Calculated properties

Formula; Symmetry; Functional; Mean interatomic distance between silicon and its 12 nearest neighbouring atoms [angstrom]; Mean interatomic distance between germanium and its 12 nearest neighbouring atoms [angstrom]
Zn6Ti3SiGe2; C2/m; r2SCAN; 2.725; 2.741